According to harmonic transition-state theory on RPBE//rev-vdW-DF2, the reaction MoCp(CO)2(NO)* → Mo(cyclo[CCHCHCHCH])(CO)2(NO)* + H* on Mo(110) precovered with 11.4 H per nm² (1.75 nm² cell) (remark: an adsorbed state may be short-lived; the barrier may be too high, as the path starts above the reactants' lowest state; may be too fast, as any rise to the separated fragments isn't counted) has a log10 of the forward rate constant in s⁻¹ at 200 °C of -5.9, a log10 of the forward rate constant in s⁻¹ at 300 °C of -2.5 and a log10 of the forward rate constant in s⁻¹ at 400 °C of -0.1.
According to harmonic transition-state theory on optB88-vdW//rev-vdW-DF2, the surface reaction COOH_ads → CO<sub>2</sub>_ads + H_ads on Ru(0001) with 11.8 × 10¹⁴ cm⁻² of preadsorbed O (cell cross-section 1.02 nm^2) (remark: the same calculation in rev-vdW-DF2 missed its lab check on clean surfaces' barriers) has a log10 of the forward rate constant in s⁻¹ at 200 °C of -0.9, a log10 of the forward rate constant in s⁻¹ at 300 °C of 1.6, a log10 of the forward rate constant in s⁻¹ at 400 °C of 3.3 and a log10 k<sub>b</sub> (s⁻¹ per site, unit coverages) at 300 °C of -4.1.